First-principles data

orthorhombic lanthanum yttrium copper germanide (LaYCuGe) [Amm2] was studied in DFT-PBEsol, where its bulk modulus B_0 equals 65 GPa.
WAlB4 [P6/mmm] was studied in MACE-MPA-0 (machine-learned potential), where its bulk modulus B_0 equals 326 GPa.
Within PET-OMat-S (machine-learned potential), rhombohedral zirconium rhodium silicide (Zr₂Rh₃Si) [R3̄m] is found to have a bulk modulus B_0 of 178 GPa.
Within SevenNet-0 (machine-learned potential), tetragonal intermetallic SrCo₂Ga₂ [I4/mmm] is found to have a bulk modulus B_0 of 75 GPa.
orthorhombic PbCdSn₂Te₃Se [Pmmm] was studied in PET-MAD-S 1.6 (machine-learned potential), where its bulk modulus B_0 equals 43 GPa.
monoclinic nickel tantalum oxide (NiTa₂O₆) [C2/m] was studied in DFT-PBEsol, where its bulk modulus B_0 equals 125 GPa.
Within PET-OMat-S (machine-learned potential), tetragonal barium calcium selenide (Ba₃CaSe₄) [P4/mmm] is found to have a bulk modulus B_0 of 37 GPa.
VWB4 [Immm] was studied in DFT-r2SCAN, where its bulk modulus B_0 equals 320 GPa.
Within DFT-PBEsol, monoclinic lithium tantalum oxide (LiTa₃O₈) [Cm] is found to have a bulk modulus B_0 of 129 GPa.
Within DFT-PBEsol, trigonal Zr₄Ga₂CN [P3̄m1] is found to have a bulk modulus B_0 of 145 GPa.
rhombohedral Sc₂SeTe [R3̄m] was studied in MACE-MPA-0 (machine-learned potential), where its bulk modulus B_0 equals 64 GPa.
tetragonal magnesium cadmium zinc sulfide (Mg₂CdZnS₄) [P4̄2m] was studied in PET-OMat-S+D3(BJ) (machine-learned potential), where its bulk modulus B_0 equals 63 GPa.
rhombohedral MgIn₄As₄Se [R3m] was studied in PET-OMAD-S+D3(BJ) (machine-learned potential), where its bulk modulus B_0 equals 55 GPa.
hexagonal intermetallic TiRhSn [P6₃/mmc] was studied in PET-OMAD-S (machine-learned potential), where its bulk modulus B_0 equals 159 GPa.
Within PET-MAD-S 1.6 (machine-learned potential), Fr2Na3Cl5 [C2/m] is found to have a bulk modulus B_0 of 19 GPa.
tetragonal intermetallic TiIr₂Al [I4/mmm] was studied in DFT-PBEsol, where its bulk modulus B_0 equals 252 GPa.